formula, case, functional, remark, result
[Hf(CH4N2O)(OH)4(H2O)] (solvent: water), "octahedral, singlet, ligand bound by 1 carbonyl O; ligand, in any protonation state: urea", ωB97M-V/SMD//B3LYP-D4 with no outer waters, -, IAO-derived charge on the hafnium atom 1.68 e; intrinsic atomic orbital charge on the urea ligand 0.19 e; mean q_IAO per OH ligand -0.51 e; total IAO partial charge of the H₂O ligand 0.17 e; max q_IAO(H) 0.435 e
perovskite SrTiO3, "(110) film at +2% biaxial strain, space group Cc, pseudocubic axes a ≤ b", DFT (LDA), "not checked against measurements; the cell is polar, so this may be a frozen ferroelectric's response; its symmetry isn't settled; omits the quantum motion that keeps real SrTiO3 non-polar", ionic contribution to the polarization based on formal charges 16.1 μC cm⁻²